Sc4Y (C2/m, no. 12), Sc_Y^0, 30 atoms/cell; vdW-DF2; average DOS within approximately ±0.4 eV of the Fermi level 1.897 states/eV per atom
PdSrP (P213, no. 198); LDA; average DOS within approximately ±0.4 eV of the Fermi level 0.396 states/eV per atom
Cu2RhBa (R3m, no. 160), v_Ba^0, 32 atoms/cell; HSE06 (remark: doubtful: the average over energy may be far from the value at the Fermi level itself, and can even change the other way); average DOS within approximately ±0.4 eV of the Fermi level 0.385 states/eV per atom
In3Ti2Hf3 (P63/mcm, no. 193); r²SCAN+SOC; average DOS within approximately ±0.4 eV of the Fermi level 0.944 states/eV per atom